{"formula": "B4Ti3", "sg": "Immm", "case": "Fe_Ti defect (12-fold site), 16.7% Fe doping", "xc": "r²SCAN+rVV10", "mean density of states in a window of roughly ±0.4 eV centred on E_F [states/eV per atom]": 0.384, "spin polarisation of the electronic states near the Fermi level [%]": 5.59, "total spin moment m_s of the cell [μ_B]": 2.884, "largest on-site spin moment [μ_B]": 2.829}